Simulation summary

Within HISS, a sheet of CdClI [P21/m] (2 layers) is found to have a calculated energy band gap of 4.2 eV.
TiRhGe [P63/mmc] was studied in PET-OMAD-S (machine-learned potential), where its lowest zone-centre optic mode frequency (negative when imaginary) equals 87.53 cm^-1.
Within hybrid DFT (HSE06), a neutral O vacancy defect (next to 2 Hf) in SrSnHf2O6 [R3, rhombohedral] (30-atom simulation cell, with respect to the elemental phases) is found to have a defect formation enthalpy ΔHf of 6.4 eV.
Bi substituting for Ti in geikielite (MgTiO3) [R-3] (1 in 8) was studied in DD-RSH-CAM (remark: doubtful), where its calculated largest gap near EF equals 2.368 eV. Measurements on undoped MgTiO3 (geikielite, R-3) find a band gap of 3.7 eV.